Within DFT (PBE), the (110) surface of CdSiBi2 (I-42d) (4.6 Å film) is found to have a calculated smallest direct gap of 0.446 eV.
Within PBE0@PBE, the (110) face of Mg$_2$SO (P4/mmm, #123) (4.9 Å thick) is found to have a calculated smallest direct gap of 5.171 eV.
indium gallium selenide (InGaSe$_2$) (P-3m1, #164) was studied in DFT-LDA, where its calculated smallest direct gap equals 0.213 eV.
The (100) face of calcium strontium oxide (CaSrO$_4$) (I422, #97) (7.3 Å thick) was studied in DFT (PBE), where its calculated smallest direct gap equals 2.302 eV.
Within r²SCAN+D4, the (110) face of Li$_2$SiO$_3$ (Cmc2$_1$, #36) (4.6 Å thick) is found to have a calculated smallest direct gap of 4.887 eV.
Within PW91, ZnWO4 (P2/c) is found to have a calculated smallest direct gap of 2.834 eV.
Within GLLB-SC, the (110) face of zinc-blende SiSn (4.3 Å layer with hydrogen surface passivation) is found to have a calculated smallest direct gap of 3.017 eV.
Within DFT (PBEsol), the (0001) face of lutetium fluoride (LuF$_3$) (P-3c1, #165) (3.4 Å thick) is found to have a calculated smallest direct gap of 6.177 eV.
Within HSE06 hybrid DFT, scheelite-type BiAsO$_4$ is found to have a calculated smallest direct gap of 4.384 eV.
Within GLLB-SC, a nanosheet of WSeTe (P-3m1, #164) (2L) is found to have a calculated smallest direct gap of 1.782 eV.
A nanosheet of SiGe$_3$H (Br-terminated in place of the outermost H) was studied in DFT (PBEsol), where its calculated smallest direct gap equals 0.158 eV.
Within HSE06 hybrid DFT, a nanosheet of MoW$_2$S$_3$Se$_3$ (Cm, #8) (1-layer slab) is found to have a calculated smallest direct gap of 2.299 eV.
The (100) face of Zn$_5$S$_4$Te (I-4m2, #119) (7.8 Å thick) was studied in DFT-LDA, where its calculated smallest direct gap equals 1.381 eV.
A nanosheet of SnGeSeTe (Pm, #6) (3L) was studied in HSE06@PBE, where its calculated smallest direct gap equals 0.870 eV.
Within HSE06@PBE, the (10-10) face of wurtzite GaN (11.2 Å thick) is found to have a calculated smallest direct gap of 2.669 eV. Experiment gives bulk GaN (wurtzite, P63mc) a band gap of 3.4 eV (at Γ).
W2S3Se (Pm) was studied in PBE+D3(BJ), where its calculated smallest direct gap equals 1.322 eV.